First-principles data

ClSe2ThTl (P21/m) / r2SCAN+rVV10 / DOS effective mass md* of the conduction band: 2.8 mₑ / 300 K effective density of conduction-band states NC: 1.2e+20 per cm³ / energy separation between the two lowest conduction bands: 0.16 eV / effective hole mass: 0.77 mₑ / hole DOS effective mass: 1.5 mₑ / effective valence band density of states (300 K): 4.4e+19 per cm³
Ca2O6RhRu (P21/c) / r2SCAN / DOS effective mass md* of the conduction band: 0.94 mₑ / 300 K effective density of conduction-band states NC: 2.3e+19 per cm³ / energy offset of the next same-spin conduction band: 0.00 eV / E_CBM(opposite spin) − E_CBM: 1.10 eV / effective hole mass: 2.5 mₑ / hole DOS effective mass: 4.1 mₑ
AlMo2O8Tl (P-3m1) / r2SCAN / DOS effective mass md* of the conduction band: 13 mₑ / 300 K effective density of conduction-band states NC: 1.1e+21 per cm³ / energy separation between the two lowest conduction bands: 0.00 eV / effective hole mass: 3.1 mₑ / hole DOS effective mass: 6.0 mₑ / effective valence band density of states (300 K): 3.7e+20 per cm³
C4H14GaN (Pnma) / r2SCAN+rVV10 / DOS effective mass md* of the conduction band: 1.5 mₑ / 300 K effective density of conduction-band states NC: 4.8e+19 per cm³ / energy separation between the two lowest conduction bands: 0.00 eV / effective hole mass: 13 mₑ / hole DOS effective mass: 14 mₑ / effective valence band density of states (300 K): 1.2e+21 per cm³
CuO14P4V2 (P21/c) / r2SCAN+U / DOS effective mass md* of the conduction band: 11 mₑ / 300 K effective density of conduction-band states NC: 9.5e+20 per cm³ / energy offset of the next same-spin conduction band: 0.00 eV / E_CBM(opposite spin) − E_CBM: 2.12 eV / effective hole mass: 5.6 mₑ / hole DOS effective mass: 3.5 mₑ
Br6CsInSr (P312) / r2SCAN+rVV10 / DOS effective mass md* of the conduction band: 0.76 mₑ / 300 K effective density of conduction-band states NC: 1.7e+19 per cm³ / energy separation between the two lowest conduction bands: 2.67 eV / effective hole mass: 19 mₑ / hole DOS effective mass: 16 mₑ / effective valence band density of states (300 K): 1.6e+21 per cm³
Ag3S6Sc2Y (C2/m) / r2SCAN / DOS effective mass md* of the conduction band: 3.7 mₑ / 300 K effective density of conduction-band states NC: 1.8e+20 per cm³ / energy separation between the two lowest conduction bands: 0.03 eV / effective hole mass: 0.95 mₑ / hole DOS effective mass: 1.6 mₑ / effective valence band density of states (300 K): 5.1e+19 per cm³
Br4Cs2F2Nb (C2/m) / r2SCAN+rVV10 / DOS effective mass md* of the conduction band: 12 mₑ / 300 K effective density of conduction-band states NC: 1e+21 per cm³ / energy offset of the next same-spin conduction band: 0.00 eV / effective hole mass: 35 mₑ / hole DOS effective mass: 12 mₑ / effective valence band density of states (300 K): 9.8e+20 per cm³